We ran r2SCAN on rhombohedral Ge3WN6 [R-3m] and found that its formation energy is -0.04 eV per atom.
We ran r2SCAN on tetragonal HgZnTe2 [P-4m2] and found that its net magnetic moment is 0.00 μB per atom.